DFT results

spinel cobalt(II,III) oxide (biaxially strained by +0.8% in the (111) plane) was studied in PW91, where its net magnetic moment equals 0.0 μB/atom.

Within WC, FeCo$_2$Ni (P4/mmm, tetragonal) is found to have a net magnetic moment of 1.6 μB/atom.